Calculated properties

compound & symmetry & system & method & remark & result \\
\hline
Zn$_5$S$_2$SeTe$_2$ & R3m & (11$\bar{2}$0) face, 8.1 Å film & HSE06 & - & mean nearest-neighbour (NN) spacing 2.408 Å; z$_{max}$ − z$_{min}$ of the slab's atomic positions 7.143 Å; smallest interatomic separation 2.263 Å \\
Rh$_3$NiAl$_6$ & P3m1 & $\mathrm{Ni_{Rh}}^{×}$ (site 2 of 3), 30-atom cell & PBEsol & - & density of states N(E) averaged over approximately E$_F$ ± 0.4 eV 0.455 states/eV per atom \\
Sr2AsBr & I41/amd & - & r2SCAN & - & calculated bandgap energy 1.48 eV \\
ZrTi$_6$Sb$_6$ & P6/mmm & - & PET-MAD-S 1.6 (machine-learned potential) & - & formation energy -0.63 eV/atom \\
ScPdAuZn & F$\bar{4}$3m & $\mathrm{Au_{Pd}}^{×}$, 32-atom cell, from the pure elements & AM05 & doubtful: it includes the strain energy of another functional's geometry & defect formation energy 0.24 eV \\
Zr$_2$WVC$_4$ & - & (11$\bar{2}$0) slab, about 8 Å thick, with Hf for the outermost Zr & HSE06 & - & vacuum work function 3.67 eV \\
CdHg$_3$Se$_3$S & R3m & - & PBE0-1/3 & - & calculated bandgap energy 1.51 eV \\
Zn$_5$HgS$_6$ & P1 & - & PET-MAD-S 1.6+D3(BJ) (machine-learned potential) & doubtful: the cell and its end members may not have kept one structure & mixing energy relative to HgS and ZnS in the P3221 structure 28.91 meV per atom \\
Hf$_2$TiNbSi$_8$ & C222 & $\mathrm{Ta_{Hf}}$, 1 in 8 & AM05 & doubtful: it includes the strain energy of another functional's geometry & ΔE$_{sub}$ 0.04 eV \\
CaPtGa$_2$ & Cmcm & (001) face, 6.9 Å film & r2SCAN & - & mean nearest-neighbour (NN) spacing 2.601 Å; z$_{max}$ − z$_{min}$ of the slab's atomic positions 5.912 Å; smallest interatomic separation 2.508 Å \\
Cs$_2$ZnSi & Cmcm & $\mathrm{Vac_{Cs}}^{×}$, 32-atom cell, from the pure elements & r2SCAN & - & defect formation energy 0.86 eV \\
In3AsS3 & Cm & (010) surface, 8.1 Å film & HSE03 & - & calculated minimum direct band gap 2.179 eV \\
Ni$_3$In$_4$ & C2/m & (110) face, 3.9 Å film & r2SCAN+rVV10 & - & vacuum work function 3.88 eV \\
Na$_3$AuO$_2$ & P4$_2$/mnm & (100) face, 14.5 Å film & r2SCAN+D3(BJ)-ATM & - & conduction band minimum below the vacuum level 1.90 eV \\
FeMnAl2 & P4/mmm & Zn substituting for Fe, 1 in 8 & PBEsol & - & ΔE$_{sub}$ 0.80 eV \\
Y2Pd2Ga & P4/mbm & - & PET-OMAD-S (machine-learned potential) & - & G$_H$ 34.34 GPa; Young's modulus (Voigt–Reuss–Hill average) 91.45 GPa; stiffness matrix element C11 120.7 GPa; stiffness matrix element C12 73.18 GPa; stiffness matrix element C13 74.88 GPa; stiffness matrix element C33 128.4 GPa \\
LiCo$_6$Ge$_6$ & P6/mmm & - & MACE-MPA-0 (machine-learned potential) & - & formation energy -0.26 eV/atom \\
InSnBr$_3$ & R3c & (11$\bar{2}$0) face, 15.9 Å film & PET-OMAD-S (machine-learned potential) & - & surface formation energy 0.11 J m-2 \\
TaSiP & - & (100) film, about 8 Å thick (on the ordered crystal's own axes), with Nb for the outermost Ta & HSE06 & - & calculated bandgap energy 0.00 eV \\
SnGe$_7$S$_2$Se$_4$Te$_2$ & I4mm & - & HSE06 & doubtful: it includes the strain energy of another functional's geometry & mixing energy relative to Sn$_4$SSe$_2$Te and Ge$_4$SSe$_2$Te in the P4mm structure -2.294 meV per atom \\
HfGe$_2$SiO$_8$ & Pm & $\mathrm{Sb_{Si}}$, 1 in 4 & HSE06 & - & calculated widest gap in the density of states around E$_F$ 3.192 eV; calculated gap between the highest occupied and lowest unoccupied levels 0.000 eV \\
In$_5$Sn$_2$ & C2/m & $\mathrm{Vac_{In}}^{×}$ (site 1 of 3), 28-atom cell & optB88-vdW & - & density of states N(E) averaged over approximately E$_F$ ± 0.4 eV 0.474 states/eV per atom \\
Mg7In & Fm-3m & Ga substituting for In, 1 in 8 & r2SCAN+SOC & doubtful & density of states N(E) averaged over approximately E$_F$ ± 0.4 eV 0.374 states/eV per atom \\
Mg$_6$IrZn & I4/mmm & $\mathrm{Cu_{Zn}}$, 1 in 9 & SevenNet-l3i5 (machine-learned potential) & - & ΔE$_{sub}$ -0.19 eV \\